Simulation summary

formula	space group	case	theory	result
Al2Cu2Te3S	C2	for T = 600 K	r2SCAN+rVV10	cubic forces at classical thermal displacements percent of harmonic 29; four phonon percent of heat carrying phonons scattering 24; tunnelling percent of conductivity 3
SrFe2P4O14	P-1	for T = 600 K	r2SCAN+U	cubic forces at classical thermal displacements percent of harmonic 19; four phonon percent of heat carrying phonons scattering 23; tunnelling percent of conductivity 39
FeMnMg30O32	Pmmm	for T = 600 K	r2SCAN+U	cubic forces at classical thermal displacements percent of harmonic 17; four phonon percent of heat carrying phonons scattering 8
MoBr3 (molybdenum tribromide)	P63/mcm	for T = 300 K	r2SCAN+U+rVV10	cubic forces at classical thermal displacements percent of harmonic 21; four phonon percent of heat carrying phonons scattering 27; tunnelling percent of conductivity 1